Simulation summary

With PET-OMat-S (machine-learned potential), we obtain for orthorhombic iron ditelluride (+2% uniaxial deformation along [010]) a min. optical phonon freq. at Γ (imag. as negative) of 107.0 cm⁻¹.
With DFT (PBEsol), we obtain for TiSi (titanium monosilicide) (Cmmm) (uniaxial strain ∥ [001]: +1.6%, transverse dimensions constant) a min. optical phonon freq. at Γ (imag. as negative) of 135.2 cm⁻¹.
Calculations on a 2D sheet of O1 Pt2 Te1 with DFT (LDA) yield a min. optical phonon freq. at Γ (imag. as negative) of -152.8 cm⁻¹.
With PET-MAD-S 1.6 (machine-learned potential), we obtain for Ga2 Ni1 Zn1 (P-3m1) a min. optical phonon freq. at Γ (imag. as negative) of 90.76 cm⁻¹.
With MACE-MPA-0 (machine-learned potential), we obtain for O6 Pb1 Pt2 Sr1 (P-6m2) a min. optical phonon freq. at Γ (imag. as negative) of -144.2 cm⁻¹.
Calculations on Al1 Ga1 P2 (P-4m2) (+1.6% uniaxial deformation along [100]) with DFT (PBE) yield a min. optical phonon freq. at Γ (imag. as negative) of 123.8 cm⁻¹, an average high-frequency dielectric constant of 9.398 and a static refractive index n(0) averaged over directions of 3.066.
With DFT (LDA), we obtain for Li2 Na2 Se1 Te1 (R3m) a min. optical phonon freq. at Γ (imag. as negative) of 58.58 cm⁻¹.
Calculations on Mg1 O2 Zn1 (R3m) ((0001) biaxial strain, ε = +0.8%) with DFT (PBEsol) yield a min. optical phonon freq. at Γ (imag. as negative) of 118.8 cm⁻¹ and an average high-frequency dielectric constant of 3.894.
Calculations on Nb1 O4 Ti1 (Imm2) with SevenNet-0 (machine-learned potential) yield a min. optical phonon freq. at Γ (imag. as negative) of 84.84 cm⁻¹.
With GFN1-xTB (tight binding), we obtain for As1 In3 P2 (P3m1) ((0001) biaxial strain, ε = -1.5%) a min. optical phonon freq. at Γ (imag. as negative) of 27.21 cm⁻¹.
Calculations on As1 Cu1 Ir1 Sb1 (P3m1) with PET-OMat-S (machine-learned potential) yield a min. optical phonon freq. at Γ (imag. as negative) of 70.73 cm⁻¹.
With MACE-MPA-0+D3(BJ) (machine-learned potential), we obtain for Hf1 S1 Se1 (P3m1) (uniaxial strain ∥ [0001]: -4.5%, transverse dimensions constant) a min. optical phonon freq. at Γ (imag. as negative) of 133.5 cm⁻¹.
Calculations on Na1 P1 Zn1 (P4/nmm) (-3% uniaxial deformation along [001]) with DFT (PBEsol) yield a min. optical phonon freq. at Γ (imag. as negative) of 106.4 cm⁻¹.
Calculations on rhombohedral Bi (R-3m) (-1.5% biaxial strain in the (0001) plane) with DFT (r2SCAN) yield a min. optical phonon freq. at Γ (imag. as negative) of 95.19 cm⁻¹.
With DFT (PBEsol), we obtain for S3 Se1 Zn4 (P3m1) a min. optical phonon freq. at Γ (imag. as negative) of 30.30 cm⁻¹, an average high-frequency dielectric constant of 6.366 and a static refractive index n(0) averaged over directions of 2.523.
Calculations on Pt3 W1 (I4/mmm) (-2.25% biaxial strain parallel to (001), zero out-of-plane strain) with PET-OMat-S (machine-learned potential) yield a min. optical phonon freq. at Γ (imag. as negative) of 119.8 cm⁻¹.
Calculations on Ga1 In1 Se3 (Cm) with PET-MAD-S 1.6 (machine-learned potential) (remark: doubtful: it relaxed to a cell whose proportions differ from the given one's by over 8%) yield a min. optical phonon freq. at Γ (imag. as negative) of 35.39 cm⁻¹.
Calculations on C2 Si1 Zr1 (P63mc) with MACE-MPA-0 (machine-learned potential) yield a min. optical phonon freq. at Γ (imag. as negative) of 58.99 cm⁻¹.
With DFT (PBEsol), we obtain for fluorite-type PtSn2 ((001) biaxial strain, ε = -0.8%) a min. optical phonon freq. at Γ (imag. as negative) of 132.6 cm⁻¹.
Calculations on Al2 Ga1 In1 P4 (P3m1) ((0001) biaxial strain, ε = -1.5%) with GFN1-xTB (tight binding) yield a min. optical phonon freq. at Γ (imag. as negative) of 46.81 cm⁻¹.
Calculations on cubic indium phosphide (F-43m) (+1% uniaxial deformation along [111]) with DFT (PBEsol) yield a min. optical phonon freq. at Γ (imag. as negative) of 291.6 cm⁻¹.
With DFT (LDA), we obtain for tetragonal SiS2 (I-42d) (+0.75% biaxial strain in the (001) plane) a min. optical phonon freq. at Γ (imag. as negative) of 118.6 cm⁻¹, an average high-frequency dielectric constant of 5.732, a static refractive index n(0) averaged over directions of 2.394 and a n_e − n_o of 0.021.
With MACE-MPA-0 (machine-learned potential), we obtain for Al2 Co6 Fe3 In1 (Immm) a min. optical phonon freq. at Γ (imag. as negative) of 99.14 cm⁻¹.
With PBE+D3(BJ), we obtain for BeZnSeTe (Pmm2) (+1.2% biaxial strain in the (100) plane) a min. optical phonon freq. at Γ (imag. as negative) of 42.94 cm⁻¹ and an average high-frequency dielectric constant of 7.224.
With PET-MAD-S 1.6 (machine-learned potential), we obtain for Mg1 Se4 Sn1 Zn1 (I-4) a min. optical phonon freq. at Γ (imag. as negative) of 74.34 cm⁻¹.
With SevenNet-0 (machine-learned potential), we obtain for Al5 Cu1 Ir1 Ni3 (P4mm) a min. optical phonon freq. at Γ (imag. as negative) of 36.16 cm⁻¹.
Calculations on Ni1 Se2 Zn1 (R-3m) ((0001) biaxial strain, ε = -2.4%) with DFT (PBE) yield a min. optical phonon freq. at Γ (imag. as negative) of 77.61 cm⁻¹.
Calculations on Pb1 Se2 Sn1 (R-3m) ((10-10) biaxial strain, ε = -3.6%) with DFT (r2SCAN) yield a min. optical phonon freq. at Γ (imag. as negative) of -44.57 cm⁻¹.
Calculations on C2 N1 Zr3 (P63/mcm) with PET-OMat-S (machine-learned potential) yield a min. optical phonon freq. at Γ (imag. as negative) of 191.0 cm⁻¹.
With DFT (PBEsol), we obtain for hexagonal sodium antimonide (P63/mmc) (uniaxial strain ∥ [1-100]: +3%, transverse dimensions constant) a min. optical phonon freq. at Γ (imag. as negative) of 41.52 cm⁻¹.
With MACE-MPA-0 (machine-learned potential), we obtain for Co2 Cu2 Ni1 (R3m) a min. optical phonon freq. at Γ (imag. as negative) of 77.21 cm⁻¹.
With SevenNet-0+D3(BJ) (machine-learned potential), we obtain for Al1 As6 In6 P1 (Cm) a min. optical phonon freq. at Γ (imag. as negative) of 39.03 cm⁻¹.